Computed values

Formula & Space group & System & Method & Remark & Result & lab value \\
\hline
Ti & P6/mmm & - & GFN1-xTB (tight binding) & without LO-TO splitting & highest-frequency Γ mode without LO–TO splitting 281 cm⁻¹ & - \\
TaMoS$_4$ (tantalum molybdenum sulfide) & Cm & - & PBE+D3(BJ) & - & shortest Mo–X distance (X in the first shell) 2.415 angstrom; d$_{max}$ from Mo to its first coordination shell 2.420 angstrom & - \\
MgPbSn$_2$O$_6$ (magnesium lead tin oxide) & P4/mmm & - & MACE-MPA-0 (machine-learned potential) & - & minimum optical phonon frequency ω$_{min}$ at the Γ point (imaginary modes negative) -212.1 cm⁻¹ & - \\
WTiV$_2$O$_8$ (tungsten titanium vanadium oxide) & P2/m & - & PBEsol & - & net spin moment 0.28 Bohr magnetons per atom & - \\
InBAsSb & R3m & - & PBE & - & V/N 23.8 Å3/atom & - \\
NaO$_4$I & I4$_1$/a & +2.4% uniaxial strain along [110], other dimensions held & HSE06@PBE & - & calculated energy band gap 3.99 eV & - \\
Mg$_7$Gd$_6$Cu$_{16}$ intermetallic & Fm-3m & - & PBE+U & - & largest local magnetic moment (spin contribution) 7.000 μ_B & - \\
In$_2$Y$_3$Al$_3$N$_8$ (indium yttrium aluminum nitride) & Pm & - & PET-OMat-S (machine-learned potential) & - & bulk elastic modulus 130 GPa & - \\
V$_2$Ag$_4$GaSi (vanadium silver gallium silicide) & R-3m & - & LDA & - & net spin moment 0.58 Bohr magnetons per atom & - \\
BSb & - & sheet & HSE06@PBE & - & valence band maximum below the vacuum level 4.62 eV & - \\
Ba$_2$AlTaO$_6$ (barium aluminum tantalum oxide) & P4/mmm & - & SevenNet-l3i5 (machine-learned potential) & - & bulk elastic modulus 150 GPa & - \\
2H-ZnS & - & - & LDA & - & calculated energy band gap 2.03 eV & band gap 3.91 eV (2H, 2 K, gap at Gamma) \\
ordered Zr$_{0.5}$Hf$_{0.5}$TaN$_2$ & Cmmm & at 3 GPa & PBE & - & DOS near E$_F$ (about ±0.2 eV) 0.382 states/eV per atom & - \\
HfTaB$_2$ (hafnium tantalum boride) & P4/mmm & on the lattice of HfTaC2 & MACE-MPA-0 (machine-learned potential) & without LO-TO splitting & highest-frequency Γ mode without LO–TO splitting 671 cm⁻¹ & - \\
HfTaO$_4$ (hafnium tantalum oxide) & P2$_1$/c & - & PBEsol & - & average distance from the Ta site to its 6 nearest neighbors 2.032 angstrom & - \\
ordered Ge$_{0.75}$Si$_{0.25}$ & C2/m & - & MACE-MPA-0 (machine-learned potential) & - & minimum optical phonon frequency ω$_{min}$ at the Γ point (imaginary modes negative) 74.40 cm⁻¹ & - \\